First-principles data

Q: What does HSE06 give for W on Ge's site in diamond-cubic Ge (space group Fd-3m) (at the measured lattice, charge -1, spin 1/2, about D2d symmetry, nucleus: Ge with 1 W at 2.45 Å and 3 Ge at 2.45 to 2.46 Å, 2.45 Å from the atom with the most spin, mean of 4 alike) (remark: the isotropic part lacks core polarization)?
A: The isotropic ⁷³Ge hyperfine constant is 19.1 MHz and the anisotropic ⁷³Ge hyperfine coupling constant b (A∥ = a + 2b) is 0.42 MHz.

Q: What does r2SCAN on HSE06 geometries give for Ge on La's site next to interstitial O in hexagonal La2O3 (space group P-3m1) (charge 0, spin 1/2, about C1 symmetry, nucleus: Ge with 4 O at 1.76 to 1.78 Å, part of the defect, 3.1 Å from the atom with the most spin) (remark: this charge is never the stable one; the isotropic part lacks core polarization)?
A: The isotropic ⁷³Ge hyperfine constant is 9.75 MHz and the anisotropic ⁷³Ge hyperfine coupling constant b (A∥ = a + 2b) is 0.23 MHz.

Q: What does r2SCAN on HSE06 geometries give for Cr_{Si} in zincblende Si₀.₅Ge₀.₅ (an ordered alloy, charge 0, spin 1, about Td symmetry, nucleus: Ge with 4 Si at 2.40 Å, 6.05 Å from the atom with the most spin, mean of 12 alike) (remark: may be spin-contaminated; the isotropic part lacks core polarization)?
A: The isotropic ⁷³Ge hyperfine constant is 1.70 MHz and the anisotropic ⁷³Ge hyperfine coupling constant b (A∥ = a + 2b) is 0.49 MHz.

Q: What does PBEsol on HSE06 geometries give for Pt_{Ge} in rutile GeO₂ (charge +1, spin 1/2, about D2h symmetry, nucleus: Ge with 6 O at 1.87 to 1.93 Å, 3.47 Å from the atom with the most spin, mean of 4 alike) (remark: the isotropic part lacks core polarization)?
A: The isotropic ⁷³Ge hyperfine constant is 1.15 MHz and the anisotropic ⁷³Ge hyperfine coupling constant b (A∥ = a + 2b) is -0.02 MHz.

Q: What does PBEsol on HSE06 geometries give for Ge on Si's site next to Te on Si's site in diamond cubic Si (space group Fd-3m) (charge +1, spin 1/2, about C3v symmetry, nucleus: Ge with 3 Si at 2.37 to 2.38 Å and 1 Te at 2.73 Å, part of the defect and with the most spin) (remark: probably depends on the cell's size; sensitive to the k-mesh; rough, as it's sensitive to the k-mesh; the isotropic part lacks core polarization)?
A: The isotropic ⁷³Ge hyperfine constant is -0.80 MHz and the anisotropic ⁷³Ge hyperfine coupling constant b (A∥ = a + 2b) is -3.60 MHz.

Q: What does PBEsol on HSE06 geometries give for the Ge_{Al}-Zr_{Al} complex in wurtzite AlN (space group P6₃mc, No. 186) (charge +1, spin 1/2, about Cs symmetry, nucleus: Ge with 4 N at 1.85 to 1.89 Å, part of the defect, 3.35 Å from the atom with the most spin) (remark: this charge is never the stable one; the isotropic part lacks core polarization)?
A: The isotropic ⁷³Ge hyperfine constant is -71.7 MHz and the anisotropic ⁷³Ge hyperfine coupling constant b (A∥ = a + 2b) is -0.99 MHz.

Task: estimate the HSE06 result for the Ge_{Al}-Mg_{Al} complex in sapphire (Al₂O₃) (charge +1, spin 1/2, about C1 symmetry, nucleus: Ge with 6 O at 1.86 to 1.95 Å, part of the defect, 4.0 Å from the atom with the most spin) (remark: HSE06, which gave the structure, may spread the hole too far; the isotropic part lacks core polarization).
Answer: isotropic ⁷³Ge hyperfine constant 0.02 MHz and anisotropic ⁷³Ge hyperfine coupling constant b (A∥ = a + 2b) -0.03 MHz

Task: estimate the DD-PBE0 on HSE06 geometries result for the Ge_{Zr}-Mg_{Zr} complex in monoclinic O₂Zr (space group P2₁/c, No. 14) (charge -1, spin 1/2, about C1 symmetry, nucleus: Ge with 6 O at 1.85 to 2.04 Å, part of the defect, 1.85 Å from the atom with the most spin) (remark: this charge is never the stable one; the isotropic part lacks core polarization).
Answer: isotropic ⁷³Ge hyperfine constant 8.35 MHz and anisotropic ⁷³Ge hyperfine coupling constant b (A∥ = a + 2b) 0.22 MHz